Simulation summary

Tungsten substituting for hafnium in m-HfO₂ (net magnetization 2 μB (q = -2), 1 μB (q = -3), metastable geometry for q = -3) was studied in HISS (remark: one charge is never the lowest (negative U); the same atoms are lower as another defect), where its mass-weighted displacement ΔQ between charge states -2 and -3 equals 4.02 amu^½ Å and its maximum atomic displacement between charge states -2 and -3 equals 0.25 Å.